Calculated properties

At the transition-state theory on HSE06-D3(BJ)//r2SCAN+rVV10 with a CCSD(T) cluster correction level, the etch step (*O)(*Si)(*SiCl)SiCl + HCl(g) → (*Si)(*SiCl)SiCl2···*OH (HCl adding across the Si-O back bond; O inserted in one of its back bonds) on Cl/Si(100)-(2×1) with Cl-Si-Si-Cl dimers (1.18 nm² cell) (remark: r2SCAN+rVV10 missed its lab check on barriers) shows a log10 of the rate of crossing the barrier in s⁻¹ (from the gas at 1 Torr, per free site, 25 °C) of -21.4, a log10 of the rate of crossing the barrier in s⁻¹ (from the gas at 1 Torr, per free site, 250 °C) of -11.2, a log10 of the rate of crossing the barrier in s⁻¹ (from the gas at 1 Torr, per free site, 600 °C) of -5.6 and a log10 of the rate constant of crossing the barrier in s⁻¹ (from the adsorbed state, 25 °C) of -14.9.
At the transition-state theory on rev-vdW-DF2//r2SCAN+rVV10 level, the etch step (*N)2(*NH)SiF + HF(g) → (*N)2SiF2···*NH2 (HF adding across the Si-N back bond (to *NH)) on (0001) face of beta-Si₃N₄ bearing 6.0 fluorine atoms and 6.0 NH groups per square nanometer (1.50 nm² cell) (remark: r2SCAN+rVV10 missed its lab check on barriers) shows a log10 of the rate of crossing the barrier in s⁻¹ (from the gas at 1 Torr, per free site, 25 °C) of -12.7, a log10 of the rate of crossing the barrier in s⁻¹ (from the gas at 1 Torr, per free site, 250 °C) of -6.3, a log10 of the rate of crossing the barrier in s⁻¹ (from the gas at 1 Torr, per free site, 600 °C) of -2.9 and a log10 of the rate constant of crossing the barrier in s⁻¹ (from the adsorbed state, 25 °C) of -6.2.
According to transition-state theory on ωB97M-V//r2SCAN+rVV10, the reaction H2(g) + Cl* → H* + HCl(g) (exchange with a surface group; the two bonds swap partners) at a surface Si atom on Si(001)-(2×1):Cl with a single C atom directly beneath the reaction site (2.36 nm² cell) (remark: not checked against measurements) has a log10 of the rate of crossing the barrier in s⁻¹ (from the gas at 1 Torr, per free site, 400 °C) of -11.2, a log10 of the rate of crossing the barrier in s⁻¹ (from the gas at 1 Torr, per free site, 600 °C) of -7.7, a log10 of the rate of crossing the barrier in s⁻¹ (from the gas at 1 Torr, per free site, 800 °C) of -5.5 and a log10 of the rate of crossing the barrier in s⁻¹ (from the gas at 1 Torr, per free site, 1000 °C) of -4.0.
According to transition-state theory on RPBE//r2SCAN+rVV10, the reaction O-HfCl3* + HCOOH → O-HfCl2(O2CH)* + HCl (co-reactant's ligand exchange; following O-H* + HfCl4 → O-HfCl3* + HCl; the grafted Hf is bonded to one O and one OH of the surface) on α-cristobalite SiO₂(101) with 4.9 Q3 silanols (single Si-OH) per nm² (1.63 nm² cell) (remark: r2SCAN+rVV10 missed its lab check on barriers; the products lie above the transition state; the saddle may be that of another motion) has a log10 of the rate of crossing the barrier in s⁻¹ (from the gas at 1 Torr, per free site, 100 °C) of -2.8, a log10 of the rate of crossing the barrier in s⁻¹ (from the gas at 1 Torr, per free site, 200 °C) of -2.0, a log10 of the rate of crossing the barrier in s⁻¹ (from the gas at 1 Torr, per free site, 300 °C) of -1.4, a log10 of the rate of crossing the barrier in s⁻¹ (from the gas at 1 Torr, per free site, 400 °C) of -1.0, a log10 of the rate constant of crossing the barrier in s⁻¹ (from the adsorbed state, 100 °C) of 5.8 and a log10 of the rate constant of crossing the barrier in s⁻¹ (from the adsorbed state, 200 °C) of 7.3.
According to transition-state theory on rev-vdW-DF2//r2SCAN+rVV10, the etch step (*Ge)(*GeH)2GeH + MeOH(g) → (*Ge)(*GeH)2Ge(OCH3) + H2(g) (MeOH replacing H) on Ge(110) with a single hydrogen atom chemisorbed on each first-layer germanium atom (1.36 nm² cell) (remark: r2SCAN+rVV10 missed its lab check on barriers) has a log10 of the rate of crossing the barrier in s⁻¹ (from the gas at 1 Torr, per free site, 25 °C) of -19.5, a log10 of the rate of crossing the barrier in s⁻¹ (from the gas at 1 Torr, per free site, 250 °C) of -10.1, a log10 of the rate of crossing the barrier in s⁻¹ (from the gas at 1 Torr, per free site, 600 °C) of -5.0, a log10 of the rate constant of crossing the barrier in s⁻¹ (from the adsorbed state, 25 °C) of -12.8 and a log10 of the rate constant of crossing the barrier in s⁻¹ (from the adsorbed state, 250 °C) of -2.4.
According to transition-state theory on ωB97M-V//r2SCAN+rVV10, the reaction O-H* + ZnMe2 → O-ZnMe* + CH4 (first ligand exchange) on hydroxylated bixbyite In2O3(111), with 3.4 bridging OH per nm² (1.78 nm² cell) (remark: r2SCAN+rVV10 missed its lab check on barriers) has a log10 of the rate of crossing the barrier in s⁻¹ (from the gas at 1 Torr, per free site, 200 °C) of 2.2, a log10 of the rate of crossing the barrier in s⁻¹ (from the gas at 1 Torr, per free site, 300 °C) of 2.2, a log10 of the rate of crossing the barrier in s⁻¹ (from the gas at 1 Torr, per free site, 400 °C) of 2.2, a log10 of the rate constant of crossing the barrier in s⁻¹ (from an intermediate, 100 °C) of 0.4, a log10 of the rate constant of crossing the barrier in s⁻¹ (from an intermediate, 200 °C) of 3.1 and a log10 of the rate constant of crossing the barrier in s⁻¹ (from an intermediate, 300 °C) of 4.9.
According to transition-state theory on RPBE//r2SCAN+rVV10, the etch step (*Ge)2(*SiH)GeH + Cl2(g) → (*Ge)2GeHCl + *SiHCl (Cl2 breaking the Ge-Si dimer bond) on H-terminated Si₀.₅Ge₀.₅(100)-(2×1) surface with one H per dimer atom (1.22 nm² cell) (remark: r2SCAN+rVV10 missed its lab check on barriers; a lower path may exist; one random arrangement of the alloy) has a log10 of the rate of crossing the barrier in s⁻¹ (from the gas at 1 Torr, per free site, 25 °C) of -5.1, a log10 of the rate of crossing the barrier in s⁻¹ (from the gas at 1 Torr, per free site, 250 °C) of -1.6 and a log10 of the rate of crossing the barrier in s⁻¹ (from the gas at 1 Torr, per free site, 600 °C) of 0.4.
At the transition-state theory on HSE06-D3(BJ)//r2SCAN+rVV10 level, the reaction SiH3CH3(g) → SiH2CH3* + H* (dissociative adsorption; SiH2CH3 goes to the P atom and H to the Si atom) at the two atoms of one dimer (bare Si and bare P) on clean Si(001)-2×1 (2.36 nm² cell) (remark: r2SCAN+rVV10 missed its lab check on barriers; its electronic state is in doubt) shows a log10 of the rate of crossing the barrier in s⁻¹ (from the gas at 1 Torr, per free site, 400 °C) of 1.7, a log10 of the rate of crossing the barrier in s⁻¹ (from the gas at 1 Torr, per free site, 600 °C) of 1.7, a log10 of the rate of crossing the barrier in s⁻¹ (from the gas at 1 Torr, per free site, 800 °C) of 1.8, a log10 of the rate of crossing the barrier in s⁻¹ (from the gas at 1 Torr, per free site, 1000 °C) of 1.8, a log10 of the rate constant of crossing the barrier in s⁻¹ (from the adsorbed state, 400 °C) of 10.2 and a log10 of the rate constant of crossing the barrier in s⁻¹ (from the adsorbed state, 600 °C) of 10.6.
At the transition-state theory on rev-vdW-DF2//r2SCAN+rVV10 level, the reaction (O)2Sn(NMe2)2* + H2O → (O)2Sn(NMe2)(OH)* + HNMe2 (co-reactant's ligand exchange; following O-H* + Sn(NMe2)4 → O-Sn(NMe2)3* + HNMe2 and then O-H* + O-Sn(NMe2)3* → (O)2Sn(NMe2)2* + HNMe2; the grafted Sn is bonded to two O of the surface) on hydroxylated (110) face of rutile SnO₂ with 4.7 terminal OH and 4.7 bridging OH per nm² (1.29 nm² cell) (remark: r2SCAN+rVV10 missed its lab check on barriers; a lower path may exist; sensitive to the slab's thickness; the products lie above the transition state; the starting fragment isn't quite the equation's) shows a log10 of the rate of crossing the barrier in s⁻¹ (from the gas at 1 Torr, per free site, 100 °C) of 4.4, a log10 of the rate of crossing the barrier in s⁻¹ (from the gas at 1 Torr, per free site, 200 °C) of 3.7, a log10 of the rate of crossing the barrier in s⁻¹ (from the gas at 1 Torr, per free site, 300 °C) of 3.3, a log10 of the rate of crossing the barrier in s⁻¹ (from the gas at 1 Torr, per free site, 400 °C) of 3.1, a log10 of the rate constant of crossing the barrier in s⁻¹ (from the adsorbed state, 100 °C) of 6.7 and a log10 of the rate constant of crossing the barrier in s⁻¹ (from the adsorbed state, 200 °C) of 8.0.
At the transition-state theory on RPBE//r2SCAN+rVV10 level, the etch step NF3(g) → 3 F (each on 1 Ga) + N (on 1 N), which frees N2 (NF3 breaking its N-F bond) on pristine GaN(101̄0) (0.99 nm² cell) (remark: not checked against measurements) shows a log10 of the rate of crossing the barrier in s⁻¹ (from the gas at 1 Torr, per free site, 25 °C) of -3.3, a log10 of the rate of crossing the barrier in s⁻¹ (from the gas at 1 Torr, per free site, 250 °C) of -0.8 and a log10 of the rate of crossing the barrier in s⁻¹ (from the gas at 1 Torr, per free site, 600 °C) of 0.7.
At the transition-state theory on RPBE//r2SCAN+rVV10 level, the reaction N-AlMeCl* + NH2 → N-AlCl(CH2)* + NH3 (hydrogen abstraction by a radical; following N-H* + AlMe2Cl → N-AlMeCl* + CH4; the grafted Al is bonded to one N and one NH2 of the surface) on AlN(101̄0) with every surface Al capped by one NH₂ and every surface N by one H (0.93 nm² cell) (remark: not checked against measurements) shows a log10 of the rate of crossing the barrier in s⁻¹ (from the gas at 1 Torr, per free site, 100 °C) of 1.1, a log10 of the rate of crossing the barrier in s⁻¹ (from the gas at 1 Torr, per free site, 200 °C) of 1.4, a log10 of the rate of crossing the barrier in s⁻¹ (from the gas at 1 Torr, per free site, 300 °C) of 1.7 and a log10 of the rate of crossing the barrier in s⁻¹ (from the gas at 1 Torr, per free site, 400 °C) of 1.9.